Calculated properties

When an ordered Sn₀.₂₅Ge₀.₇₅(100) slab (C2) (hydrogen-terminated film, 10.4 Å thick) is calculated with HSE, the computed smallest direct gap is 1.420 eV.
When the (001) facet of titanium zinc oxide (Ti₃Zn₂O) (P4₁32) (8.4 Å slab) is calculated with HISS (remark: doubtful: it includes the strain energy of another functional's geometry), the surface energy is 2.02 J/m2.
We ran HSE on BaSrLa₂V₂O₈ (Amm2) (remark: doubtful) and found that its computed band gap is 0.80 eV.
We ran rMS-RPBEl on intermetallic HfNbSn (I4/mmm) and found that its density of states within about 0.2 eV of the Fermi level is 0.492 states/eV per atom.
We ran r²SCAN on ordered InP₀.₅As₀.₅ (Pmc2₁) and found that its computed smallest direct gap is 0.585 eV.
When Hf₂TeSH₂Br₂ (Pm) is calculated with PET-OMat-S+D3(BJ) (machine-learned potential), the volume is 19.0 Å³/atom.
We ran r²SCAN on an intermetallic ScPd₂Cu(100) slab (I4/mmm) (4.0 Å slab) and found that its density of states within about 0.2 eV of the Fermi level is 0.577 states/eV per atom.
We ran r²SCAN on a neutral Ru self-interstitial in strontium calcium ruthenium germanide (SrCaRu₂Ge₂) (P4mm) (24-atom supercell) and found that its largest shift of a host atom is 0.334 Å.
When W on the Ta site in intermetallic Ta₂Co (I4/mcm) (1 out of 16) is calculated with r²SCAN, the lattice constant a is 6.073 Å, the lattice constant c is 4.949 Å, the mean distance from the doped site to its 15 nearest neighbours is 2.954 Å and the change in volume per atom is -0.566 %.
We ran GGA-PBEsol on In₄AlGa₅As₈Bi₂ (C2) and found that its volume is 26.7 Å³/atom.
When a sheet of AuHS (Aem2) (2 layers) is calculated with HSE06+D3, the ionization potential is 5.38 eV.
We ran GGA-PBEsol on a neutral vacant La site (next to 4 As and 2 Se) in La₄As₃Se (P2/c) (32-site supercell, all Δμ = 0 relative to the elemental phases) and found that its formation energy is 4.83 eV.
We ran optB88-vdW on Ta on the Mo site (site 1 of 2) in strontium molybdenum nitride (SrMoN₃) (P1) (1 out of 6) and found that its net spin moment of the cell is 1 μB and its largest spin moment on one atom is 0.241 μB.
When neutral In on the Ga site (site 1 of 5) in InGa₇P₂As₆ (Cmm2) (32-site supercell, all Δμ = 0 relative to the elemental phases) is calculated with r²SCAN, the formation energy is 0.25 eV.
When the (112̄0) facet of barium yttrium platinum phosphide (BaYPt₂P₂) (P3̄m1) (8.2 Å slab) is calculated with r²SCAN, the mean distance to the nearest neighbour is 2.583 Å, the distance between the film's outermost nuclei is 6.715 Å and the shortest distance between two atoms is 2.325 Å.
We ran GGA-PBEsol on Pb on the Cu site in silver copper chloride (Ag₃CuCl₄) (I4̄2m) (1 out of 4) (remark: doubtful) and found that its change in volume per atom is -0.305 %.